Computed values

| compound | system | functional | remark | binding energy (positive if bound) relative to interstitial H 8.2 Å into the Si (Fermi level at the VBM of Si) [eV] | binding energy (positive if bound) relative to interstitial H 8.2 Å into the Si (Fermi level at mid-gap of Si) [eV] | binding energy (positive if bound) relative to interstitial H 8.2 Å into the Si (Fermi level at the CBM of Si) [eV] |
|---|---|---|---|---|---|---|
| Si dangling bond (backed by two Si and one O) with added H near the interface of SiO2 on Si(001) under 1.5% biaxial tension | depth in Si = 0.8 Å, relative to interface 2 | DFT (r2SCAN) | one site in one model; a lower structure may be missing; the same calculation in HSE06 missed its lab check | 1.96 | 2.39 | 2.55 |